U2Ta6O19 (Cmcm) was studied in r2SCAN+U, where its effective mass of holes in the b direction equals 20 m_e and its c-axis hole effective mass equals 34 m_e.